Simulation summary

HSE06 run on hexagonal gallium nitride, complex formed by a hydrogen interstitial defect and a lithium-on-gallium substitution (H_i–Li_Ga), charge 0, spin 1/2, about Cs symmetry, nucleus: N with 3 Ga at 1.94 to 1.98 Å and 1 Li at 2.12 Å, with the most spin finished: integrated p spin density inside the atomic PAW sphere = 0.502 electrons
HSE06 run on monoclinic HfO2 [P21/c], Sn on Hf's site next to interstitial Cu, charge 0, spin 1/2, about C1 symmetry, nucleus: O with 2 Hf at 2.02 to 2.12 Å and 1 Sn at 2.17 Å, 2.17 Å from the atom with the most spin (remark: this charge is never the stable one) finished: integrated p spin density inside the atomic PAW sphere = 0.065 electrons